Computed values

Formula & Case & Method & Remark & Reaction enthalpy at 298 K [kJ/mol] & Reaction entropy at 298 K and 1 bar [J/(mol K)] \\
\hline
gas-phase reaction In(iPr-amd) + H2O → In(OH) + HiPr-amd & iPr-amd: N,N'-diisopropylacetamidinato & PBE0-D3(BJ) & not checked against measurements & 19.1 & 23 \\